Computed values

According to r2SCAN, Na$_3$SbO$_4$ (space group P$\bar{4}$3n, #218) (+2% biaxial strain parallel to (111), zero out-of-plane strain) has an average nearest-neighbor distance of 2.072 angstrom, a shortest Sb nearest-neighbour distance of 1.895 angstrom and a maximum first-shell Sb–neighbour separation r$_{max}$ of 1.897 angstrom.